Computed values

Crystal  Symmetry  Theory  Calculated band gap [eV]
Cl6InPaRb  P-31c  DFT-HSE06  3.27
MnRb2SSe2  P-1  DFT-HSE06  0.96
4H-BaMnO3  P63/mmc  DFT-HSE06  3.38
Zr4N3S  P63/mmc  DFT-HSE06  0.00
K4NaNp3O12  Im-3m  DFT-HSE06  2.95
CaAg2Ga3  P6/mmm  DFT-r2SCAN  0.00
H2HgS  C2/m  DFT-HSE06  1.58
Pu2S6TiTl3  C2/m  DFT-HSE06  1.76